First-principles data

Compound & Space group & Case & Theory & Remark & Net spin moment of the cell [μB] & Largest spin moment on one atom [μB] \\
\hline
orthorhombic LiMgN & - & neutral N vacancy, supercell size: 24 atoms & PBEsol+D3(BJ) & doubtful: the moment doesn't fit the electron count, so bands are partly filled on this k-mesh & 0.750 & 0.077 \\
tetragonal AlPS4 & P-42c & Sn atom occupying an Al lattice site, 1-in-4 replacement & r2SCAN+D3(BJ) & - & 1 & 0.166 \\
monoclinic NbO4Y & P2/c & Ti atom occupying an Y lattice site, 1-in-4 replacement & LDA+U & - & 1 & 0.908 \\
monoclinic O4SiTi & P2 & Sb atom occupying a Si lattice site (site 2 of 2), 1-in-6 replacement & r²SCAN & - & 1 & 0.230 \\
Al2GaN3 & P3m1 & Mg substituting for Al (site 1 of 4), 1 in 16 & GGA-PBEsol & doubtful: the moment doesn't fit the electron count, so bands are partly filled on this k-mesh & 0.626 & 0.100 \\
cubic C3Si5 & P-43m & Mn atom occupying a Si lattice site (next to 4 Si), 1-in-20 replacement & DFT-LDA & doubtful: the moment doesn't fit the electron count, so bands are partly filled on this k-mesh & 1.963 & 1.925 \\
alpha-Cr2O3 & - & neutral Cu interstitial, supercell size: 40 atoms & GGA-PBEsol & doubtful & 0.000 & 2.107 \\
trigonal Ge3Si8Sn & P3m1 & P atom occupying a Si lattice site (site 4 of 8), 1-in-24 replacement & GGA-PBE & doubtful & 0.270 & 0.009 \\
trigonal Pb2Sc2Se5 & P-3m1 & I atom occupying a Se lattice site (next to 3 Sc), 1-in-20 replacement & rev-vdW-DF2 & doubtful & 0.330 & 0.013 \\
Ba2HfZrO6 & P4/mmm & In substituting for Hf, 1 in 4 & GGA-PBEsol & doubtful & 0.468 & 0.022 \\
monoclinic MgO8W2Zn & P2 & Cl atom occupying an O lattice site (site 3 of 4), 1-in-16 replacement & r²SCAN & - & 1 & 0.778 \\
rhombohedral Bi2MgS6Ti & R3 & Zn atom occupying a Bi lattice site (site 2 of 2), 1-in-6 replacement & GGA-PBE & doubtful & 0.001 & 0.000 \\
rhombohedral Fe3InO6 & R3 & Co atom occupying a Fe lattice site (site 3 of 3), 1-in-12 replacement & GGA-PBEsol & - & 15 & 3.728 \\
α-CdSO4 & Pmn21 & Cu substituting for Cd, 1 in 4 & r²SCAN & - & 1 & 0.703 \\
orthorhombic Ba2O9SnSrZr2 & Cmmm & N atom occupying an O lattice site (site 2 of 4), 1-in-18 replacement & r2SCAN+rVV10 & - & 1 & 0.646 \\
AlBP2 & P3m1 & Ge substituting for B (site 3 of 3), 1 in 9 & SCAN & doubtful & 0.125 & 0.014 \\
tetragonal Mg3O4Zn & P4/mmm & Cu atom occupying a Zn lattice site, 1-in-4 replacement & LDA+U & - & 1 & 0.655 \\
trigonal C2PbSi & P3m1 & Ga atom occupying a Si lattice site (site 2 of 3), 1-in-9 replacement & GGA-PBE & doubtful & 0.000 & 0.000 \\
triclinic HfS8Zr3 & P1 & neutral F interstitial, supercell size: 24 atoms & r²SCAN & - & 1 & 0.214 \\
WMoTe4 & P-6m2 & In substituting for Mo, 1 in 4 & GGA-PBE & doubtful & 0.333 & 0.164 \\
orthorhombic GeO4Sn & Cmmm & Cr atom occupying a Ge lattice site, 1-in-4 replacement & GGA-PBE & - & 2 & 1.970 \\
rock-salt CdS & Fm-3m & Au substituting for Cd, 1 in 16 & r²SCAN & doubtful: the moment doesn't fit the electron count, so bands are partly filled on this k-mesh & 0.852 & 0.245 \\
monoclinic Bi2Cl8Hg3S2 & C2/m & Pb atom occupying a Bi lattice site, 16.7% Pb substitution & r2SCAN+D3(BJ) & - & 1 & 0.161 \\
rhombohedral Mg2S5Zn3 & R3m & In atom occupying a Mg lattice site (site 2 of 2), 1-in-8 replacement & AM05 & doubtful: the moment doesn't fit the electron count, so bands are partly filled on this k-mesh & 0.556 & 0.189 \\